Calculated properties

With r²SCAN+rVV10, we obtain for the band of the Si-O stretch of O bonded to Si and Zn (one mode per cell) at the reacting site after the step O-SiMe3* + ZnEt2 → O-ZnEt* + SiMe3Et (earlier: SiMe3(NMe2) binds at O-H and loses NMe2 as HNMe2) on hydroxylated α-cristobalite SiO2(101) (single silanols, 4.9 OH/nm²) (cell covering 1.6 square nanometres) (remark: the product may have lower forms) an average length of the bonds undergoing the stretching vibration of 1.582 angstrom and a bond-projected interatomic force constant in Cartesian coordinates of 33.2 eV/Å².